BiY4Te2Se (space group #10) by r2SCAN+rVV10 => absorption of a small sphere in water (400 to 700 nm) 17 μm²/μm³, absorption of a small sphere in water (700 to 1350 nm) 15 μm²/μm³
Al12Ti (space group #204) by r²SCAN => absorption of a small sphere in water (400 to 700 nm) 6.9 μm²/μm³, absorption of a small sphere in water (700 to 1350 nm) 1.9 μm²/μm³
Ga8Pd4Sr (space group #139) by r²SCAN => absorption of a small sphere in water (400 to 700 nm) 15 μm²/μm³, absorption of a small sphere in water (700 to 1350 nm) 4.1 μm²/μm³
Ga2CuRh3Mg3 (space group #189) by r²SCAN => absorption of a small sphere in water (400 to 700 nm) 18 μm²/μm³, absorption of a small sphere in water (700 to 1350 nm) 5.0 μm²/μm³